Computed values

Fr2Zn2Te3 [C2/m], (010) surface, 6.7 Å film by mBEEF (remark: doubtful: the cell's symmetry or starting geometry may have kept it from a lower structure) -> E$_{vac}$ − E$_{VBM}$ 4.29 eV
BaSe$_{2}$O$_{5}$ [C2/c], atomically thin sheet, 2 monolayers by r²SCAN+rVV10 -> E$_{vac}$ − E$_{VBM}$ 6.51 eV
MgCoO$_{3}$ (magnesium cobalt oxide) [R$\bar{3}$], (0001) slab, 9.0 Å slab by GGA-PBEsol -> E$_{vac}$ − E$_{VBM}$ 6.80 eV
orthorhombic CuGeO$_{3}$ [Pmma], atomically thin sheet, 2 monolayers by HSE12 (remark: not the ground state) -> E$_{vac}$ − E$_{VBM}$ 8.53 eV
InAl2P2As [P63mc], (10-10) surface, 6.9 Å film by r2SCAN meta-GGA -> E$_{vac}$ − E$_{VBM}$ 5.14 eV
ZnB2C8N8 [P-3m1], sheet, 2 layers by SCAN+rVV10 -> E$_{vac}$ − E$_{VBM}$ 10.11 eV
MgPb$_{2}$SSe$_{2}$(010) surface [Imm2], 11.8 Å slab by HSE06 hybrid DFT -> E$_{vac}$ − E$_{VBM}$ 4.52 eV
PtSSe [Pm], atomically thin sheet, 2 monolayers by r²SCAN+SOC -> E$_{vac}$ − E$_{VBM}$ 5.54 eV
Ag$_{2}$GeS$_{3}$(010) surface [Cc], 18.1 Å slab by r2SCAN meta-GGA -> E$_{vac}$ − E$_{VBM}$ 5.99 eV
InGaSTe, sheet by HISS (remark: doubtful) -> E$_{vac}$ − E$_{VBM}$ 6.73 eV
Tl$_{3}$ClBr$_{2}$(100) surface [Immm], 11.5 Å slab by GGA-PBEsol -> E$_{vac}$ − E$_{VBM}$ 5.21 eV
NbMo2Se6, sheet by HSE06 hybrid DFT -> E$_{vac}$ − E$_{VBM}$ 5.82 eV
BiAlO$_{3}$ (bismuth aluminum oxide) [Pcca], (001) slab, 4.9 Å slab by HISS+SOC -> E$_{vac}$ − E$_{VBM}$ 6.35 eV
ZrSnS$_{4}$ (zirconium tin sulfide), atomically thin sheet by HSE06 hybrid DFT -> E$_{vac}$ − E$_{VBM}$ 7.27 eV
ordered Ga$_{0.4}$Al$_{0.6}$P$_{0.8}$As$_{0.2}$(010) surface [Imm2], 5.8 Å slab by HSE06 hybrid DFT -> E$_{vac}$ − E$_{VBM}$ 5.98 eV
KAuS$_{3}$ (potassium gold sulfide) [C2/c], (001) slab, 13.8 Å slab by WC -> E$_{vac}$ − E$_{VBM}$ 4.82 eV